Calculated properties

Formula; Symmetry; Case; expt.; Theory; Remark; Result
hexagonal graphite (carbon); -; (0001) in-plane biaxial strain of -1.6%; -; rev-vdW-DF2; -; "strain-induced change in total energy 18.36 meV/atom; mean biaxial stress (tension positive) -21.63 GPa"
In₂Ga₅P₇; R3m; +1.5% uniaxial deformation along [1-100]; -; GGA-PBEsol; -; "hole conductivity effective mass (directional harmonic mean) 0.225 m0; strain-induced change in total energy 1.692 meV/atom; uniaxial stress σ (positive in tension) 1.738 GPa"
Sc₂GeHfO₇; Cm; -; -; MACE-MPA-0 (machine-learned potential); -; formation enthalpy -3.16 eV atom⁻¹
La₂MnFeO₆; R-3; -; -; GGA-PBE; -; formation enthalpy -2.55 eV atom⁻¹
C40 tungsten silicide; -; (0001) in-plane biaxial strain of -1.2%; WSi2 (hexagonal, P6222): band gap = 0.4 eV (film, thermal gap from intrinsic region above 800 K, metastable phase, sheet resistivity vs temperature); GGA-PBE; doubtful: the gap is so narrow that the bands may be crossed or inverted; theoretical band gap 0.08 eV
BiSbO₄ (bismuth antimonate); Cmmm; -; -; PBE+D3(BJ); -; theoretical smallest valence-to-conduction band gap at the same k-point 1.824 eV
MgSnSiO₅; Amm2; -; -; GGA-PBEsol; -; electron band mass 0.36 m0
TaNbP2; Imm2; -2.4% biaxial strain in the (010) plane; -; GGA-PBE; -; atomic volume 15.5 Å³ per atom